When ScBN2 [P3m1] is calculated with HSEsol, the computed direct band gap is 3.279 eV.